First-principles data

When V_O near the SiO2/Si3N4 interface (site in the amorphous SiO2 film, 0.4 Å off interface 1, CN = 2 (Si)) is calculated with r2SCAN (remark: one site in one model; not converged with the cell's size; the same calculation in HSE06 missed its lab check), the effective correlation energy U_eff at charge state +1 is -0.50 eV. We ran LAK on r2SCAN+rVV10 geometries on 2H-MoS2 (P63/mmc) with P on 2.08% of the S sites (7.7×10²⁰ cm⁻³) (bulk layered crystal, periodic array of neutral dopants, at the undoped r2SCAN+rVV10 lattice, no spin-orbit coupling) (remark: not checked against measurements) and found that its VBM energy of the doped crystal relative to the pristine VBM, after alignment at the host cores is 0.101 eV, its remaining spectral weight at the top of the valence band is 94 %, its percentage contribution of phosphorus to the valence band maximum (VBM) is 3.5 %, its conduction-band shift ΔEc relative to the undoped crystal, aligned at the host cores is 0.025 eV, its remaining spectral weight at the bottom of the conduction band is 97 % and its phosphorus character of the conduction band edge is 0.1 %. When oxygen vacancy (V_O) close to the interface between amorphous HfO2 and amorphous InGa3Zn2O8 (6.3 Å deep in a-InGa3Zn2O8, measured from interface 1) is calculated with HISS (remark: one site in one model; a nearby site is lower; a lower state of another sort isn't counted; a lower structure may be missing; the same calculation in HSE06 missed its lab check), the thermodynamic charge-state transition energy (+2/0) measured from the valence band top of amorphous InGa3Zn2O8 is 2.48 eV. When the gas-phase reaction SiH3(NMe2) → SiH(NMe2) + H2 is calculated with PBE0-D3(BJ), the magnitude of the imaginary vibrational frequency at the first-order saddle point is 1230 cm⁻¹, the shortest Si-H distance in the transition state (breaking bond) is 1.523 Å, the longest Si-H distance in the transition state (breaking bond) is 1.685 Å and the rTS(H-H, forming) is 1.170 angstrom. We ran r2SCAN+rVV10 on perovskite SrHfO3 with 1 Nb for Hf and 1 N for O in 8 formula units (lowest arrangement found, stress-free, space group P1, pseudocubic axes a ≤ b ≤ c) (remark: not checked against measurements) and found that its lattice constant a is 4.058 angstrom, its b is 4.063 angstrom, its unit-cell dimension c is 4.093 angstrom, its V/f.u. is 67.48 Å³, its average bond angle at the anions bridging octahedra is 158.2 ° and its max(abs(α − 90°), abs(β − 90°), abs(γ − 90°)) is 0.1 °. When the Cl(As) defect in cubic BAs (neutral charge state, spin moment 2 μB, defect density 1×10²⁰ cm⁻³, within the RTA at 300 K) is calculated with HSE06 (partly with r2SCAN force constants) + T-matrix and Boltzmann transport (remark: the same calculation in r2SCAN missed its lab check; leaves out scattering by the defect's spin or reorientation; from a small supercell, whose images affect the defect strongly), the ν at 50% cumulative κL is 2.6 THz and the phonon mean free path (MFP) at which cumulative κ reaches 50% of the total is 340 nm. When the Ge(As) defect in As2Se3 (C2/m) (at the 4i position with 6 Se nearest neighbours at 2.68 Å on average) is calculated with DD-RSH-CAM, the nearest-neighbor Ge-Se distance (charge state +1) is 2.37 angstrom, the germanium displacement from the lattice site in the +1 charge state is 0.85 angstrom, the nearest-neighbor Ge-Se distance (charge state -1) is 2.65 angstrom and the germanium displacement from the lattice site in the -1 charge state is 0.08 angstrom. When polar Pca2₁ Hf0.5Zr0.5O2 containing Sm on 12.5% of cation sites together with compensating O-site vacancies on 3.12% of O sites (zero stress, one Hf14Zr14Sm4O62 special quasirandom structure (SQS)) is calculated with PBEsol (remark: the polar phase is strongly distorted), the ⟨ε^S⟩, static relative permittivity is 29.4, the εaa(0) at fixed strain, a being the long axis is 23.5, the constant-strain static dielectric constant, b-axis component is 30.3 and the εc at fixed strain (static, polar axis) is 34.5. We ran ωB97X-D3(BJ) on gaseous GeF3Cl⁻ (doublet, anion of: chlorotrifluorogermane) and found that its max. bond angle F-Ge-F is 101 °. We ran r2SCAN+rVV10 on single Ag atom on free-standing monolayer 1H-WS2 with one S of the top layer substituted by O (adsorption site on approach from below) (remark: this method missed its lab check) and found that its z − z_mid, with z_mid the mid-plane of the sheet is -3.68 angstrom. We ran rev-vdW-DF2 on substitutional Se on the Mo site in freestanding 2H-MoSe2 monolayer (remark: an unsure charge correction; such values missed their lab check) and found that its E(-/2-) - E_VBM is 2.02 eV, its E_CBM - E(-/2-) is -0.52 eV and its (-1/-2) transition level referenced to vacuum is -3.52 eV. When (cyclopentadienyl)tris(dimethylamido)hafnium adsorbed on a full inhibitor layer of aniline (bound by aniline → C6H6N* + ½ H2; 1.9 per nm²), less one molecule per cell, on clean ruthenium (0001) surface (lateral cell area: 1.57 nm²) is calculated with transition-state theory on rev-vdW-DF2//r2SCAN+rVV10 (remark: not checked against measurements; with estimated vibrations), the Arrhenius activation energy for molecular desorption (250 °C) is 1.94 eV, the log10 of the first-order rate constant for molecular desorption in s⁻¹ at 150 °C is 0.8, the log10 of the first-order rate constant for molecular desorption in s⁻¹ at 250 °C is 5.2 and the log10 of the first-order rate constant for molecular desorption in s⁻¹ at 350 °C is 8.2. We ran PBE0-D3(BJ)//ωB97X-D3(BJ) on the gas-phase dissociative ionization e⁻ + AlCl(OiPr) → AlCl + OiPr⁺ (rearranged) + 2 e⁻ (remark: not checked against measurements) and found that its thermodynamic threshold energy at 0 K is 8.49 eV. When polar Pca2₁ ZrO2 containing Zn on 3.12% of cation sites together with compensating O-site vacancies on 1.56% of O sites (film orientation (111), biaxial strain -2%, alloy model: one Zr31ZnO63 SQS, domain state: single, tensor axes: 1 = long axis, 3 = P direction from the fluorite reference) is calculated with LDA (remark: not checked against measurements), the piezoelectric strain coefficient d33,f of a clamped thin film, normal to the film plane is -3.73 pm/V. When an O atom (bonded to 2 Ga and 1 Zn at 1.82 to 1.93 Å) in amorphous InGaZnO4 generated with a cooling rate of 3 K/ps (quenched sample no. 2, free of defects) is calculated with r2SCAN with semicore states (remark: such values missed their lab check; a learned potential made the glass), the C_Q(¹⁷O) is 4.90 MHz. We ran CCSD(T)//PBE0-D3(BJ) on the gas-phase reaction SiMe(OMe)3 + H2O → Si(OH)(OMe)3 + CH4 and found that its 298 K reaction enthalpy is -113.5 kJ/mol. When the gas-phase dissociative ionization e⁻ + CCl2BrI → CClBrI + Cl⁺ + 2 e⁻ is calculated with CCSD(T)//ωB97X-D3(BJ), the thermodynamic threshold energy at 0 K is 15.76 eV. When the gas-phase dissociative ionization e⁻ + Hf(NMe2)2(OH) → Hf(NMe2)(OH) + NMe2⁺ + 2 e⁻ is calculated with r2SCAN-D4//ωB97X-D3(BJ) (remark: not checked against measurements; a ground state's spin is unsure; the ion is taken intact, though it has a lower isomer), the thermodynamic threshold energy at 0 K is 12.61 eV. When gaseous Cu(guan) (guan: N,N'-diisopropyl-2-dimethylamidoguanidinato) is calculated with ωB97M-V//PBE0-D3(BJ), the ground-state multiplicity is 1. We ran LC-ωPBE-D3(BJ)/SMD//B3LYP-D4 with no outer waters on the aqueous conversion of [Bi(C2H8N2)(H2O)5]³⁺ (distorted pentagonal bipyramidal, singlet, ligand bound by 2 amine N) to [Bi(C2H8N2)(H2O)4]³⁺ (octahedral, singlet, ligand bound by 2 amine N) (balanced by liquid water; ligand, in any protonation state: ethylenediamine) (remark: not checked against measurements) and found that its standard Gibbs energy change (ΔG°, 25 °C) is 1.4 kJ/mol. We ran PBEsol on P randomly substituted for Si in WSi2 (I4/mmm) (18% of Si sites, equivalent to 12.2 per 100 total lattice sites) and found that its smallest nearest-neighbour separation between phosphorus atoms is 2.63 angstrom, its minimum P–W nearest-neighbor distance is 2.52 angstrom, its minimum P–Si nearest-neighbor distance is 2.57 angstrom, its smallest nearest-neighbour separation between tungsten atoms is 3.11 angstrom, its minimum W–Si nearest-neighbor distance is 2.56 angstrom and its smallest nearest-neighbour separation between silicon atoms is 2.55 angstrom. We ran ωB97M-V//ωB97X-D3(BJ) on gaseous InMe(OH)2 (name: dihydroxo(methyl)indium) and found that its positive-ion energy change on relaxing from the neutral's geometry is -1.09 eV. When the removal of one surface atom as WO3(g) on W(110) slab, initially bare, with O surface coverage of 21.2 atoms per square nanometre (lateral cell area of 0.85 nm²) is calculated with r2SCAN+rVV10 (remark: not checked against measurements; a rebuilt layer, which a real surface needn't reach; an upper bound; this coverage is unstable against its neighbours, or a lower structure was missed), the lowest removal energy found among the sites, with any ligands supplied by the surface is 5.93 eV. When the etch step (*Si)2(*SiH)SiF + HF(g) + H2O(g) → (*Si)(*SiH)SiF2 + *SiH + H2O(g) (HF breaking the Si-Si back bond, with H2O as the proton's relay; biaxially strained by +2%) on hydrogen-passivated Si(100)-2×1 surface with one hydrogen atom on each dimer atom (periodic slab with a lateral area of 1.23 nm²) is calculated with HSE06-D3(BJ)//r2SCAN+rVV10 (remark: r2SCAN+rVV10 missed its lab check on barriers; a higher saddle may lie on the way; the saddle covers only part of the step), the ΔE‡ relative to the adsorbed reactants is 1.27 eV, the transition-state energy relative to the separated reactants is 0.42 eV and the Ea,rev (from adsorbed products) is 1.50 eV.